compound  system  method  remark  shortest bond length Si-Ni [Å]  longest bond length Si-Ni [Å]  bond length Si-Si [Å]  bond length Si-S (to the adsorbate) [Å]
clean NiSi(010) surface (indexed in Pnma with b as the shortest axis)  surface Si atom (bonded to 4 Ni and Si, and to S of the adsorbate; 0.1 Å above the adsorbate-free surface's top heavy atom) beside reacted H2S (split into SH (on Si) and H (on Si)), adsorbed at an areal density of 0.89/nm²  r²SCAN+rVV10  the thin slab distorts; the surface is metastable, as it has a lower form; other products may be lower  2.27  2.43  2.49  2.16